At the r²SCAN level, an O atom (bonded to 1 Ga and 3 Zn; 2.67 Å from the defect) at an O vacancy holding two H (charge +2; as one H on metal and a hydroxyl; the missing O was bonded to 3 In and 1 Zn; nearest metals In at 1.8 Å, Zn at 2.0 Å, In at 2.4 Å, In at 2.6 Å and Ga at 3.5 Å) in amorphous InGaZnO4 (a-InGaZnO4) (remark: such values missed their lab check; a learned potential made the glass; includes a lasting rearrangement of the glass) shows a quadrupole coupling C_Q of ¹⁷O of -3.77 MHz and a field-gradient asymmetry η of 0.41.